Simulation summary

| Formula | Case | Functional | Remark | Result |
|---|---|---|---|---|
| amorphous phase of In-Ga-Zn-O with 1:3:2 cation stoichiometry | nearest metal to an H on metal at an O vacancy holding two H (charge 0) | HSE06 ΔSCF on r2SCAN geometries | not checked against measurements; a learned potential made the glass; some sites aren't minima in HSE06; some sites include a lasting rearrangement of the glass | Ga 2p core-level shift (CLS) averaged over 8 Ga sites and referenced to the mean Ga binding energy in the defect-free film 0.06 eV; minimum Ga 2p core-level shift (CLS) across 8 Ga sites, referenced to the mean Ga binding energy in the defect-free film -0.42 eV; Ga 2p core-level shift (CLS) from the mean Ga 2p BE of the defect-free film, maximum across the 8 sites that are Ga 0.55 eV; dispersion (1 s.d.) of gallium 2p core-level shifts among the 8 such sites occupied by gallium 0.35 eV |
| amorphous In-Ga oxide (In:Ga = 1:5) | Ga atom (neighbours O at 1.91, 1.92, 2.02, 2.09 and 2.25 Å; H at 1.66 Å; nearest metal Ga at 3.02 Å; 1.66 Å from the defect) at interstitial H (charge -1; as H on metal; nearest metals Ga at 1.7 Å, In at 2.3 Å, Ga at 2.5 Å, In at 2.8 Å and In at 3.1 Å) | r2SCAN ΔSCF | not checked against measurements; a learned potential made the glass; usually not the lowest form at this charge; without the cell's charged background, about 0.2 eV higher per unit of positive charge | Ga 2p chemical shift in binding energy, referenced to the average of all Ga sites in the defect-free film -0.58 eV |
| amorphous In-Ga-Zn oxide (In:Ga:Zn = 2:1:1) | nearest metal to an H on metal at interstitial H (charge -1) | r2SCAN ΔSCF | not checked against measurements; a learned potential made the glass; without the cell's charged background, about 0.2 eV higher per unit of positive charge; some sites include a lasting rearrangement of the glass; most sites probably have a lower form | Ga 2p core-level shift (CLS) averaged over 7 Ga sites and referenced to the mean Ga binding energy in the defect-free film -0.03 eV; minimum Ga 2p core-level shift (CLS) across 7 Ga sites, referenced to the mean Ga binding energy in the defect-free film -0.32 eV; Ga 2p core-level shift (CLS) from the mean Ga 2p BE of the defect-free film, maximum across the 7 sites that are Ga 0.28 eV; Ga 2p XPS binding energy shift from the gallium average of the defect-free film, mean of the 3 sites coordinated to 3 O and 1 H -0.05 eV; Ga 2p XPS binding energy shift from the gallium average of the defect-free film, mean of the 4 sites coordinated to 4 O and 1 H -0.02 eV; In 3d core-level shift (CLS) averaged over 10 In sites and referenced to the mean In binding energy in the defect-free film -0.17 eV |
| In-Ga-O in the amorphous phase (In:Ga at. ratio 3:1) | metal with a share of the trapped electrons at an O vacancy holding one H (charge -1; with two electrons trapped on metals) | r2SCAN ΔSCF | not checked against measurements; a learned potential made the glass; without the cell's charged background, about 0.2 eV higher per unit of positive charge; most sites may ionize in a larger cell; most sites are probably less stable than at charge +1 | Ga 2p core-level shift (CLS) averaged over 6 Ga sites and referenced to the mean Ga binding energy in the defect-free film -0.44 eV; minimum Ga 2p core-level shift (CLS) across 6 Ga sites, referenced to the mean Ga binding energy in the defect-free film -0.73 eV; Ga 2p core-level shift (CLS) from the mean Ga 2p BE of the defect-free film, maximum across the 6 sites that are Ga -0.09 eV |